Calculations on the aqueous cleavage of the Si-C bond of Si(OH)3-CH3 (a cluster model of a low-k organosilicate) by OH⁻ (2 further explicit waters, etchant at 1 mol/L, associative path) with r2SCAN-D4/SMD//B3LYP-D4 (remark: this method missed its lab check; B3LYP-D4 and ωB97M-V disagree, so the saddle may be misplaced) yield a Gibbs free energy of activation ΔG‡ at 25 °C for the greatest climb from the reactants or any previously reached minimum of 126.9 kJ/mol and a log10 of the per-bond transition state theory rate in s⁻¹ at 25 °C in 1 M etchant of -9.4.
With ωB97M-V/C-PCM//B3LYP-D4, we obtain for aqueous H2O2/F⁻ oxidation of the Ge-Si bond in a GeH3-SiH3 cluster representing SiGe (3 more explicit waters, c(etchant) = 1 mol/L, etchant preassembled, oxidation in multiple steps) (remark: this method missed its lab check; ωB97M-V's barriers for Ge and SiGe are far above those from measured etch rates) a Gibbs free energy of activation ΔG‡ at 25 °C for the greatest climb from the reactants or any previously reached minimum of 90.0 kJ/mol and a log₁₀(k_TST/s⁻¹) per bond (25 °C, [preassociated etchant] = 1 M) of -3.0.
With ωB97M-V/C-PCM//B3LYP-D4, we obtain for the aqueous oxidation of the Ge-Ge bond of Ge(OH)3-GeH3 (a cluster model of germanium) by ClO⁻ (3 further explicit waters, etchant at 1 mol/L, an alternative to the lowest path found, multistep oxidation) (remark: this method missed its lab check; only the oxidant's O transfer was searched, and its Cl transfer may be much faster; ωB97M-V's barriers for Ge and SiGe are far above those from measured etch rates) a Gibbs free energy of activation ΔG‡ at 25 °C for the greatest climb from the reactants or any previously reached minimum of 66.1 kJ/mol.
With r2SCAN-D4/SMD//B3LYP-D4, we obtain for the reaction of ClO⁻ with SiF2-Si in aqueous solution (Si-Si bond oxidation, (100)-like edge of a Si10 cage cluster capped with H) (one-step oxidation, [etchant] = 1 M, 3 extra explicit H2O) (remark: this method missed its lab check; rough, as its top isn't a saddle; only the oxidant's O transfer was searched, and its Cl transfer may be much faster) a Gibbs free energy of activation ΔG‡ at 25 °C for the greatest climb from the reactants or any previously reached minimum of 34.8 kJ/mol and a log10 of the per-bond transition state theory rate in s⁻¹ at 25 °C in 1 M etchant of 6.7.
With PBE0-D3(BJ)/SMD//B3LYP-D4, we obtain for the aqueous oxidation of the Si-Si bond of Si(SiH3)(OH)2-SiH3 (a cluster model of silicon) by H2O2 (2 further explicit waters, etchant at 1 mol/L, multistep oxidation) (remark: this method missed its lab check) a Gibbs free energy of activation ΔG‡ at 25 °C for the greatest climb from the reactants or any previously reached minimum of 77.8 kJ/mol and a log10 of the per-bond transition state theory rate in s⁻¹ at 25 °C in 1 M etchant of -0.8.
With PBE0-D3(BJ)/SMD//B3LYP-D4, we obtain for the aqueous cleavage of the Si-O bond of Si(OH)3-OSi(NH2)3 (a cluster model of silicon oxynitride) by HF (3 further explicit waters, etchant at 1 mol/L, associative path) (remark: this method missed its lab check) a Gibbs free energy of activation ΔG‡ at 25 °C for the greatest climb from the reactants or any previously reached minimum of 49.6 kJ/mol and a log10 of the per-bond transition state theory rate in s⁻¹ at 25 °C in 1 M etchant of 4.1.
Calculations on the aqueous cleavage of the Si-C bond of SiF3-CH=CH2 (a cluster model of a low-k film, as made or after a plasma) by F⁻ (with 3 extra explicit water molecules and 1 M etchant, via an associative route) with ωB97M-V/C-PCM//B3LYP-D4 (remark: this method missed its lab check) yield a Gibbs free energy of activation ΔG‡ at 25 °C for the greatest climb from the reactants or any previously reached minimum of 111.2 kJ/mol and a log10 of the per-bond transition state theory rate in s⁻¹ at 25 °C in 1 M etchant of -6.7.
Calculations on the cleavage of the Ge–O bond by H3PO4 in water for the Ge(OH)3-OSiH3 cluster model of oxidized SiGe (with 4 extra explicit water molecules and 1 M etchant, via an associative route) with ωB97M-V/C-PCM//B3LYP-D4 (remark: this method missed its lab check) yield a Gibbs free energy of activation ΔG‡ at 25 °C for the greatest climb from the reactants or any previously reached minimum of 52.2 kJ/mol and a log10 of the per-bond transition state theory rate in s⁻¹ at 25 °C in 1 M etchant of 3.7.
Calculations on the aqueous cleavage of the Si-Ge bond of Si(GeH3)3-GeH3 (a cluster model of SiGe) by OH⁻ with N(CH3)4⁺ (3 further explicit waters, etchant at 1 mol/L, its parts already together, associative path) with LC-ωPBE-D3(BJ)/SMD//B3LYP-D4 (remark: this method missed its lab check; ωB97M-V's barriers for Ge and SiGe are far above those from measured etch rates) yield a Gibbs free energy of activation ΔG‡ at 25 °C for the greatest climb from the reactants or any previously reached minimum of 63.4 kJ/mol and a log₁₀(k_TST/s⁻¹) per bond (25 °C, [preassociated etchant] = 1 M) of 1.7.
Calculations on the aqueous cleavage of the Si-N bond of SiF3-N(CH3)2 (a cluster model of SiCN) by acid hydrolysis with H3O⁺ (3 further explicit waters, etchant at 1 mol/L, an alternative to the lowest path found, associative path) with ωB97M-V/SMD//B3LYP-D4 (remark: this method missed its lab check; ωB97M-V's Si-N barriers are far below those from measured etch rates) yield a Gibbs free energy of activation ΔG‡ at 25 °C for the greatest climb from the reactants or any previously reached minimum of 60.9 kJ/mol.
Calculations on the aqueous reaction Si(OH)3-NH2 + F⁻ + NH4⁺ (Si–N cleavage, silicon nitride cluster model) (associative (A) path, second alternative to the lowest found, 3 added explicit waters, 1 M preassembled etchant) with r2SCAN-D4/SMD//B3LYP-D4 (remark: this method missed its lab check; ωB97M-V's Si-N barriers are far below those from measured etch rates) yield a Gibbs free energy of activation ΔG‡ at 25 °C for the greatest climb from the reactants or any previously reached minimum of 30.8 kJ/mol.
With PBE0-D3(BJ)/SMD//B3LYP-D4, we obtain for the reaction of H3O⁺(aq) with the SiO2 model cluster Si(OSiH3)F2-OSiH3 that hydrolyzes the Si–O bond (etchant 1 mol dm⁻³, 1 additional explicit solvent water, associative mechanism) (remark: this method missed its lab check; with so few waters the barrier may be far off) a Gibbs free energy of activation ΔG‡ at 25 °C for the greatest climb from the reactants or any previously reached minimum of 108.0 kJ/mol and a log10 of the per-bond transition state theory rate in s⁻¹ at 25 °C in 1 M etchant of -6.1.
With r2SCAN-D4/SMD//B3LYP-D4, we obtain for the aqueous cleavage of the Si-O bond of Si(OSiH3)F2-OSiH3 (a cluster model of SiO2) by H3PO4 (1 further explicit water, etchant at 1 mol/L, associative path) (remark: this method missed its lab check) a Gibbs free energy of activation ΔG‡ at 25 °C for the greatest climb from the reactants or any previously reached minimum of 46.0 kJ/mol and a log10 of the per-bond transition state theory rate in s⁻¹ at 25 °C in 1 M etchant of 4.7.
With r2SCAN-D4/SMD//B3LYP-D4, we obtain for the aqueous cleavage of the Hf-N bond of Hf(NH2)3-NHHf(NH2)3 (a cluster model of a nitrogen-rich nitride of Hf) by OH⁻ (3 further explicit waters, etchant at 1 mol/L, hydrolysis) (remark: this method missed its lab check; the metal has fewer neighbors than in many solids, so may react far more easily than its film; the metal may hold too few waters; ωB97M-V's barriers on metals are below measured ones; forms with a further bridge, which can be much lower, were left out) a Gibbs free energy of activation ΔG‡ at 25 °C for the greatest climb from the reactants or any previously reached minimum of 45.9 kJ/mol and a log10 of the per-bond transition state theory rate in s⁻¹ at 25 °C in 1 M etchant of 4.7.
With ωB97M-V/C-PCM//B3LYP-D4, we obtain for aqueous Zr-O scission with F⁻ as the etching species (Zr(OH)3-OZr(OH)3 cluster for ZrO2) (plus 6 explicit H2O, etchant conc. 1 M, route beginning with attachment of the incoming group to the metal) (remark: this method missed its lab check; the metal has fewer neighbors than in many solids, so may react far more easily than its film; the metal may hold too few waters; ωB97M-V's barriers on metals are below measured ones; forms with a further bridge, which can be much lower, were left out) a Gibbs free energy of activation ΔG‡ at 25 °C for the greatest climb from the reactants or any previously reached minimum of 53.4 kJ/mol and a log10 of the per-bond transition state theory rate in s⁻¹ at 25 °C in 1 M etchant of 3.4.
Calculations on the aqueous cleavage of the Sc-N bond of Sc(OH)F(H2O)-NHSc(OH)2(H2O) (a cluster model of ScN) by HF (3 further explicit waters, etchant at 1 mol/L, a path on which the metal first binds the new group) with ωB97M-V/C-PCM//B3LYP-D4 (remark: this method missed its lab check; the metal has fewer neighbors than in many solids, so may react far more easily than its film; the metal may hold too few waters; ωB97M-V's barriers on metals are below measured ones; forms with a further bridge, which can be much lower, were left out) yield a Gibbs free energy of activation ΔG‡ at 25 °C for the greatest climb from the reactants or any previously reached minimum of 37.7 kJ/mol and a log10 of the per-bond transition state theory rate in s⁻¹ at 25 °C in 1 M etchant of 6.2.
Calculations on the aqueous Al(OH)2(H2O)-NHAl(OH)2(H2O) + H2SO4 reaction (Al–N cleavage, AlN cluster model) (microsolvated by 3 additional H2O, c(preassociated etchant) = 1 mol/L, entering ligand first adds to the metal center) with ωB97M-V/C-PCM//B3LYP-D4 (remark: this method missed its lab check; the metal has fewer neighbors than in many solids, so may react far more easily than its film; the metal may hold too few waters; ωB97M-V's barriers on metals are below measured ones; forms with a further bridge, which can be much lower, were left out) yield a Gibbs free energy of activation ΔG‡ at 25 °C for the greatest climb from the reactants or any previously reached minimum of 82.2 kJ/mol and a log₁₀(k_TST/s⁻¹) per bond (25 °C, [preassociated etchant] = 1 M) of -1.6.
Calculations on the aqueous cleavage of the Si-P bond of Si(OH)3-PH2 (a cluster model of phosphorus-doped silicon) by HF (3 additional explicit H₂O, etchant at 1 mol L⁻¹, alternative pathway (direct, no adduct) rather than the lowest found) with r2SCAN-D4/SMD//B3LYP-D4 (remark: this method missed its lab check) yield a Gibbs free energy of activation ΔG‡ at 25 °C for the greatest climb from the reactants or any previously reached minimum of 53.3 kJ/mol.
Calculations on the aqueous cleavage of the Ga-As bond of Ga(OH)2(H2O)-AsH2 (a cluster model of GaAs) by HF (4 further explicit waters, etchant at 1 mol/L, an alternative to the lowest path found, direct path with no adduct) with LC-ωPBE-D3(BJ)/SMD//B3LYP-D4 (remark: this method missed its lab check; the metal has fewer neighbors than in many solids, so may react far more easily than its film; the metal may hold too few waters; ωB97M-V's barriers on metals are below measured ones) yield a Gibbs free energy of activation ΔG‡ at 25 °C for the greatest climb from the reactants or any previously reached minimum of 69.9 kJ/mol.
With DLPNO-CCSD(T)/CBS//B3LYP-D4 plus ωB97M-V/SMD solvation, we obtain for In–As bond cleavage in In(OH)2(H2O)-AsH2 (a cluster model of InAs) by OH⁻ in aqueous solution (1 additional explicit water molecule(s), etchant 1 mol/L, hydrolysis pathway) (remark: this method missed its lab check; the metal has fewer neighbors than in many solids, so may react far more easily than its film; the metal may hold too few waters; with so few waters the barrier may be far off; ωB97M-V's barriers on metals are below measured ones) a Gibbs free energy of activation ΔG‡ at 25 °C for the greatest climb from the reactants or any previously reached minimum of 108.0 kJ/mol and a log10 of the per-bond transition state theory rate in s⁻¹ at 25 °C in 1 M etchant of -6.1.
Calculations on the aqueous cleavage of the Ge-N bond of GeF3-NHGe(OH)3 (a cluster model of the oxidised surface of a nitride of Ge) by H2O2 (keeping its O-O bond) (3 further explicit waters, etchant at 1 mol/L, associative path) with ωB97M-V/SMD//B3LYP-D4 (remark: this method missed its lab check; rough, as its top isn't a saddle) yield a Gibbs energy of activation at 25 °C taken as the largest increase from the reactants or any preceding minimum on or off the reaction path of 52.9 kJ/mol and a log10 of the per-bond transition state theory rate in s⁻¹ at 25 °C in 1 M etchant of 3.5.
With PBE0-D3(BJ)/SMD//B3LYP-D4, we obtain for Si–Ge bond cleavage in SiH2(GeH3)-GeH3 (a cluster model of SiGe) by HF together with H3O⁺ in aqueous solution (associative mechanism, 3 additional explicit waters, preformed etchant complex at 1 mol/L) (remark: this method missed its lab check; ωB97M-V's barriers for Ge and SiGe are far above those from measured etch rates) a Gibbs free energy of activation ΔG‡ at 25 °C for the greatest climb from the reactants or any previously reached minimum of 140.5 kJ/mol and a log₁₀(k_TST/s⁻¹) per bond (25 °C, [preassociated etchant] = 1 M) of -11.8.
Calculations on aqueous-phase Si–Br scission of SiH3-Br by the HF2⁻ ion (with 3 extra explicit water molecules and 1 M etchant, via an associative route) with r2SCAN-D4/SMD//B3LYP-D4 (remark: this method missed its lab check; rough, as its top isn't a saddle) yield a Gibbs free energy of activation ΔG‡ at 25 °C for the greatest climb from the reactants or any previously reached minimum of 24.0 kJ/mol and a log10 of the per-bond transition state theory rate in s⁻¹ at 25 °C in 1 M etchant of 8.6.
Calculations on the aqueous cleavage of the Si-O bond of Si(OSiH3)3-OSiH3 (a cluster model of SiO2) by two HF (3 further explicit waters, etchant at 1 mol/L, its parts already together, associative path) with LC-ωPBE-D3(BJ)/SMD//B3LYP-D4 (remark: this method missed its lab check) yield a Gibbs free energy of activation ΔG‡ at 25 °C for the greatest climb from the reactants or any previously reached minimum of 71.2 kJ/mol and a log₁₀(k_TST/s⁻¹) per bond (25 °C, [preassociated etchant] = 1 M) of 0.3.